DFT results

At the DFT-r2SCAN level, cubic HfMn<sub>4</sub>In (#216) shows a volume-specific absorption cross-section σ<sub>abs</sub>/V of a small sphere in H₂O (400–700 nm) of 15 μm²/μm³ and a volume-specific absorption cross-section σ<sub>abs</sub>/V of a small sphere in H₂O (700–1350 nm) of 4.4 μm²/μm³.
According to DFT-r2SCAN, rhombohedral NbSeBr (#160) has a N<sub>v</sub> at room temperature of 6.4e+20 cm^-3, a splitting between the top valence band and the next same-spin band of 0.07 eV and an energy separation between the spin-up and spin-down valence-band maxima of 0.24 eV.
At the DFT-r2SCAN level, hexagonal Eu<sub>5</sub>(PO<sub>4</sub>)<sub>3</sub>Cl (#176) shows a mean Bader basin volume V<sub>Bader</sub> of Eu of 18.2 Å3, a mean Bader basin volume V<sub>Bader</sub> of P of 2.8 Å3, a mean Bader basin volume V<sub>Bader</sub> of O of 14.7 Å3 and a mean Bader basin volume V<sub>Bader</sub> of Cl of 25.5 Å3.
At the DFT-r2SCAN level, monoclinic Y<sub>2</sub>Rh<sub>2</sub>Ga (#15) shows a width of the hyperbolic region of 0.00 eV and an average interband ε₂ between 800 and 2500 nm of 41.